- PtHf2S5 in P-3m1, No. 164: r2SCAN+rVV10 density 6.94 g/cm³, energy above competing phases 59 meV/atom, cohesive energy 5.78 eV/atom, states at Fermi level 0.12 per eV per atom
- Co2HfO6 in P-31m, No. 162: DFT-r2SCAN density 7.35 g/cm³, energy above competing phases 86 meV/atom, cohesive energy 5.58 eV/atom, states at Fermi level 0.26 per eV per atom
- SrY2ZnO5 in Imm2, No. 44: DFT-r2SCAN density 5.59 g/cm³, energy above competing phases 63 meV/atom, cohesive energy 5.98 eV/atom
- Ga4O5 in P21, No. 4: DFT-r2SCAN density 4.69 g/cm³, energy above competing phases 92 meV/atom, cohesive energy 4.69 eV/atom
- Ag4TiTe4 in Ama2, No. 40: r2SCAN+rVV10 density 7.32 g/cm³, cohesive energy 3.32 eV/atom, states at Fermi level 0.141 per eV per atom
- Zr3N in P-31m, No. 162: DFT-r2SCAN density 6.46 g/cm³, energy above competing phases 33 meV/atom, cohesive energy 6.47 eV/atom, states at Fermi level 0.47 per eV per atom
- GdZrO4 in P1, No. 1: DFT-r2SCAN density 6.63 g/cm³, energy above competing phases 103 meV/atom, cohesive energy 6.86 eV/atom
- YNi4PSe4 in P3, No. 143: r2SCAN+rVV10 density 5.87 g/cm³, energy above competing phases 56 meV/atom, cohesive energy 4.65 eV/atom, states at Fermi level 0.43 per eV per atom
- Sc2CrMoN5 in P-1: DFT-r2SCAN density 5.01 g/cm³, energy above competing phases 130 meV/atom, cohesive energy 5.76 eV/atom
- K5BaNb6O18 in Immm, No. 71: DFT-r2SCAN density 5.04 g/cm³, energy above competing phases 1 meV/atom, cohesive energy 6.05 eV/atom, states at Fermi level 0.14 per eV per atom
- TaO2(NO3) in I4/m, No. 87: r2SCAN+rVV10 density 4.31 g/cm³, cohesive energy 5.55 eV/atom
- Ti4Fe16AlSi11 in I4/mmm: DFT-r2SCAN density 6.85 g/cm³, energy above competing phases -3 meV/atom, cohesive energy 5.05 eV/atom, states at Fermi level 0.11 per eV per atom
- In2SnO4 in C2/c, No. 15: r2SCAN+rVV10 density 6.48 g/cm³, energy above competing phases 48 meV/atom, cohesive energy 4.61 eV/atom
- Ba2ZrMoO6 in I4/mmm, No. 139: r2SCAN+U density 6.50 g/cm³, energy above competing phases 2 meV/atom
- Dy2PdGeO6 in P-4m2, No. 115: DFT-r2SCAN density 8.00 g/cm³, energy above competing phases 69 meV/atom
- Sc4ZrN2 in Cmc21, No. 36: DFT-r2SCAN density 4.18 g/cm³, energy above competing phases 137 meV/atom, cohesive energy 5.61 eV/atom, states at Fermi level 0.54 per eV per atom
- Fe3GeO6 in Cm, No. 8: r2SCAN+U density 4.98 g/cm³, energy above competing phases 62 meV/atom
- BaTiS3 in Pna21, No. 33: r2SCAN+rVV10 density 4.13 g/cm³, energy above competing phases 40 meV/atom, cohesive energy 5.21 eV/atom
- B2O3 in I213: DFT-r2SCAN density 0.53 g/cm³, energy above competing phases 38 meV/atom, cohesive energy 6.69 eV/atom; vs observed: B2O3 (amorphous): density = 1.8 g/cm³; B2O3 (hexagonal, P3121): cohesive energy = 6.4718 eV per atom (0 K)
- BaCuO2 in P6/mmm, No. 191: r2SCAN+U density 5.35 g/cm³, energy above competing phases 286 meV/atom
- CuMgFeO3 in C2/m: r2SCAN+U density 4.94 g/cm³, energy above competing phases 31 meV/atom
- ZnGa2S4 in Fd-3m: DFT-r2SCAN density 4.25 g/cm³, energy above competing phases 118 meV/atom, cohesive energy 3.48 eV/atom; vs observed: ZnGa2S4 (defect chalcopyrite, I-4): density = 3.8 g/cm³ (structure assignment uncertain)
- CaAl2HfO6 in C2/c, No. 15: DFT-r2SCAN density 5.05 g/cm³, energy above competing phases 10 meV/atom, cohesive energy 6.75 eV/atom
- SrMg4O5 in I4, No. 79: r2SCAN+rVV10 density 3.84 g/cm³, cohesive energy 5.17 eV/atom